Crystal & Symmetry & Case & Functional & Result \\
\hline
Ca2AuP & P21/m & temperature: 600, bands: hse06, carriers: electrons, doping: 19 & AMSET without the carriers' screening of phonons (r2SCAN's bands fitted to HSE06's, with spin-orbit coupling) & Seebeck coefficient with 10¹⁹ electrons per cm³ at 600 K by AMSET -311 μV/K; peak power factor with electrons at 600 K by AMSET 13.4 μW/(cm K²); peak power factor with electrons at 600 K by AMSET along the best axis 30.3 μW/(cm K²); ratio of the best axis's peak power factor with electrons at 600 K by AMSET to the worst axis's at that doping 6.9; peak figure of merit with electrons at 600 K for an assumed lattice 0.57 \\
orthorhombic NaAlSb4 & Pnma & temperature: 600, bands: hse06, carriers: electrons, doping: 19 & AMSET without the carriers' screening of phonons (r2SCAN's bands fitted to HSE06's, with spin-orbit coupling) & Seebeck coefficient with 10¹⁹ electrons per cm³ at 600 K by AMSET -352 μV/K; peak power factor with electrons at 600 K by AMSET 26.2 μW/(cm K²); peak power factor with electrons at 600 K by AMSET along the best axis 41.7 μW/(cm K²); ratio of the best axis's peak power factor with electrons at 600 K by AMSET to the worst axis's at that doping 4.6; peak figure of merit with electrons at 600 K for an assumed lattice 0.74 \\
monoclinic Tl2SiTe2Se & P2_1/c & temperature: 600, bands: hse06, carriers: electrons, doping: 19 & AMSET without the carriers' screening of phonons (r2SCAN's bands fitted to HSE06's, with spin-orbit coupling) & Seebeck coefficient with 10¹⁹ electrons per cm³ at 600 K by AMSET -362 μV/K; peak power factor with electrons at 600 K by AMSET 6.1 μW/(cm K²); peak power factor with electrons at 600 K by AMSET along the best axis 12.4 μW/(cm K²); ratio of the best axis's peak power factor with electrons at 600 K by AMSET to the worst axis's at that doping 4.3; peak figure of merit with electrons at 600 K for an assumed lattice 0.31 \\
triclinic WRe2Te4 & P-1 & temperature: 600, bands: hse06, carriers: electrons, doping: 19 & AMSET without the carriers' screening of phonons (r2SCAN's bands fitted to HSE06's, with spin-orbit coupling) & Seebeck coefficient with 10¹⁹ electrons per cm³ at 600 K by AMSET -461 μV/K; peak power factor with electrons at 600 K by AMSET 33.1 μW/(cm K²); peak power factor with electrons at 600 K by AMSET along the best axis 46.8 μW/(cm K²); ratio of the best axis's peak power factor with electrons at 600 K by AMSET to the worst axis's at that doping 2.9; peak figure of merit with electrons at 600 K for an assumed lattice 1.52 \\
monoclinic In2Se3 & P2_1 & temperature: 600, bands: hse06, carriers: electrons, doping: 19 & AMSET without the carriers' screening of phonons (r2SCAN's bands fitted to HSE06's, with spin-orbit coupling) & Seebeck coefficient with 10¹⁹ electrons per cm³ at 600 K by AMSET -268 μV/K; peak power factor with electrons at 600 K by AMSET 8.4 μW/(cm K²); peak power factor with electrons at 600 K by AMSET along the best axis 12.3 μW/(cm K²); ratio of the best axis's peak power factor with electrons at 600 K by AMSET to the worst axis's at that doping 5.3; peak figure of merit with electrons at 600 K for an assumed lattice 0.23 \\
rhombohedral MgSb2Te2Se2 & R-3m & temperature: 600, bands: hse06, carriers: electrons, doping: 19 & AMSET without the carriers' screening of phonons (r2SCAN's bands fitted to HSE06's, with spin-orbit coupling) & Seebeck coefficient with 10¹⁹ electrons per cm³ at 600 K by AMSET -217 μV/K; peak power factor with electrons at 600 K by AMSET 21.9 μW/(cm K²); peak power factor with electrons at 600 K by AMSET along the best axis 26.9 μW/(cm K²); ratio of the best axis's peak power factor with electrons at 600 K by AMSET to the worst axis's at that doping 1.2; peak figure of merit with electrons at 600 K for an assumed lattice 0.41 \\
tetragonal Li2HgGeTe4 & I-42m & temperature: 600, bands: hse06, carriers: electrons, doping: 19 & AMSET without the carriers' screening of phonons (r2SCAN's bands fitted to HSE06's, with spin-orbit coupling) & Seebeck coefficient with 10¹⁹ electrons per cm³ at 600 K by AMSET -274 μV/K; peak power factor with electrons at 600 K by AMSET 11.4 μW/(cm K²); peak power factor with electrons at 600 K by AMSET along the best axis 12.6 μW/(cm K²); ratio of the best axis's peak power factor with electrons at 600 K by AMSET to the worst axis's at that doping 1.4; peak figure of merit with electrons at 600 K for an assumed lattice 0.49 \\
orthorhombic BaCd2Sb2 & Pnma & temperature: 600, bands: hse06, carriers: electrons, doping: 19 & AMSET without the carriers' screening of phonons (r2SCAN's bands fitted to HSE06's, with spin-orbit coupling) & Seebeck coefficient with 10¹⁹ electrons per cm³ at 600 K by AMSET -315 μV/K; peak power factor with electrons at 600 K by AMSET 20.9 μW/(cm K²); peak power factor with electrons at 600 K by AMSET along the best axis 50.1 μW/(cm K²); ratio of the best axis's peak power factor with electrons at 600 K by AMSET to the worst axis's at that doping 8.4; peak figure of merit with electrons at 600 K for an assumed lattice 0.76 \\
monoclinic In2Al2GeTe4 & C2 & temperature: 600, carriers: electrons, doping: 19 & AMSET, without screening, in r2SCAN with spin-orbit coupling & Seebeck coefficient with 10¹⁹ electrons per cm³ at 600 K by AMSET -448 μV/K \\
tetragonal Cu2AuTaTe4 & P-42m & temperature: 600, bands: hse06, carriers: electrons, doping: 19 & AMSET without the carriers' screening of phonons (r2SCAN's bands fitted to HSE06's, with spin-orbit coupling) & Seebeck coefficient with 10¹⁹ electrons per cm³ at 600 K by AMSET -417 μV/K; peak power factor with electrons at 600 K by AMSET 16.3 μW/(cm K²); peak power factor with electrons at 600 K by AMSET along the best axis 21.9 μW/(cm K²); ratio of the best axis's peak power factor with electrons at 600 K by AMSET to the worst axis's at that doping 4.0; peak figure of merit with electrons at 600 K for an assumed lattice 0.69 \\
SrPb4Se5 & I4/mmm & temperature: 600, bands: hse06, carriers: electrons, doping: 19 & AMSET without the carriers' screening of phonons (r2SCAN's bands fitted to HSE06's, with spin-orbit coupling) & Seebeck coefficient with 10¹⁹ electrons per cm³ at 600 K by AMSET -252 μV/K; peak power factor with electrons at 600 K by AMSET 9.8 μW/(cm K²); peak power factor with electrons at 600 K by AMSET along the best axis 13.5 μW/(cm K²); ratio of the best axis's peak power factor with electrons at 600 K by AMSET to the worst axis's at that doping 5.3; peak figure of merit with electrons at 600 K for an assumed lattice 0.45 \\
tetragonal AgCu2TaTe4 & P-42m & temperature: 600, bands: hse06, carriers: electrons, doping: 19 & AMSET without the carriers' screening of phonons (r2SCAN's bands fitted to HSE06's, with spin-orbit coupling) & Seebeck coefficient with 10¹⁹ electrons per cm³ at 600 K by AMSET -478 μV/K; peak power factor with electrons at 600 K by AMSET 23.9 μW/(cm K²); peak power factor with electrons at 600 K by AMSET along the best axis 27.8 μW/(cm K²); ratio of the best axis's peak power factor with electrons at 600 K by AMSET to the worst axis's at that doping 1.7; peak figure of merit with electrons at 600 K for an assumed lattice 0.91 \\
Se5S & C2/c & temperature: 600, bands: hse06, carriers: electrons, doping: 19 & AMSET without the carriers' screening of phonons (r2SCAN's bands fitted to HSE06's, with spin-orbit coupling) & Seebeck coefficient with 10¹⁹ electrons per cm³ at 600 K by AMSET -443 μV/K; peak power factor with electrons at 600 K by AMSET 29.9 μW/(cm K²); peak power factor with electrons at 600 K by AMSET along the best axis 76.6 μW/(cm K²); ratio of the best axis's peak power factor with electrons at 600 K by AMSET to the worst axis's at that doping 18.3; peak figure of merit with electrons at 600 K for an assumed lattice 1.13 \\
As2Te2Se & P21/c & temperature: 600, bands: hse06, carriers: electrons, doping: 19 & AMSET without the carriers' screening of phonons (r2SCAN's bands fitted to HSE06's, with spin-orbit coupling) & Seebeck coefficient with 10¹⁹ electrons per cm³ at 600 K by AMSET -416 μV/K; peak power factor with electrons at 600 K by AMSET 17.7 μW/(cm K²); peak power factor with electrons at 600 K by AMSET along the best axis 28.1 μW/(cm K²); ratio of the best axis's peak power factor with electrons at 600 K by AMSET to the worst axis's at that doping 2.2; peak figure of merit with electrons at 600 K for an assumed lattice 0.70 \\
TlCuHfSe3 & Cmcm & temperature: 600, bands: hse06, carriers: electrons, doping: 19 & AMSET without the carriers' screening of phonons (r2SCAN's bands fitted to HSE06's, with spin-orbit coupling) & Seebeck coefficient with 10¹⁹ electrons per cm³ at 600 K by AMSET -510 μV/K; peak power factor with electrons at 600 K by AMSET 20.2 μW/(cm K²); peak power factor with electrons at 600 K by AMSET along the best axis 54.8 μW/(cm K²); ratio of the best axis's peak power factor with electrons at 600 K by AMSET to the worst axis's at that doping 32.2; peak figure of merit with electrons at 600 K for an assumed lattice 0.79 \\
monoclinic AgAuGeSe3 & Cc & temperature: 600, bands: hse06, carriers: electrons, doping: 19 & AMSET without the carriers' screening of phonons (r2SCAN's bands fitted to HSE06's, with spin-orbit coupling) & Seebeck coefficient with 10¹⁹ electrons per cm³ at 600 K by AMSET -304 μV/K; peak power factor with electrons at 600 K by AMSET 4.8 μW/(cm K²); peak power factor with electrons at 600 K by AMSET along the best axis 8.4 μW/(cm K²); ratio of the best axis's peak power factor with electrons at 600 K by AMSET to the worst axis's at that doping 3.3; peak figure of merit with electrons at 600 K for an assumed lattice 0.26 \\